DFT results

Within hybrid DFT (HSE06), SrMgTiPt2 (I-4m2) is found to have a computed band gap of 0.00 eV. A gallium atom occupying an aluminum lattice site (site 3 of 5) in rhombohedral Mo2PtAl9 (R3) (1 in 36) was studied in SOGGA, where its density of states within about 0.4 eV of the Fermi level equals 0.400 states/eV per atom. Within SCAN, triclinic In2Ga2Al2AsSb5 (P1) (remark: doubtful: it includes the strain energy of another functional's geometry) is found to have a formation energy of -0.20 eV/atom. Within r²SCAN+SOC, the neutral titanium vacancy (site 3 of 4) in rhombohedral Ti4NbCN4 (R3m) (40-atom cell) is found to have a density of states within about 0.4 eV of the Fermi level of 0.351 states/eV per atom. tetragonal BaCa3Mg4P4H4 (I4mm) was studied in AM05, where its hole mass (harmonic mean over directions) equals 1.034 m_e. Within SCAN+rVV10, a neutral Zn vacancy in MgCdZnO3 (P63mc) (48-atom cell) is found to have a net spin moment of the cell of 1.998 μB and a largest spin moment on one atom of 0.476 μB. Within DFT (r2SCAN), a lutetium atom occupying an yttrium lattice site in cubic YHfCo4 (F-43m) (1 in 4) is found to have a lattice constant a of 7.002 Å, a mean distance from the doped site to its 16 nearest neighbours of 2.917 Å and a change in volume per atom of -0.600 %. A manganese atom occupying a rhodium lattice site in monoclinic RhTaO4 (P2/c) (1 in 4) was studied in r²SCAN+rVV10, where its net spin moment of the cell equals 4 μB and its largest spin moment on one atom equals 3.525 μB.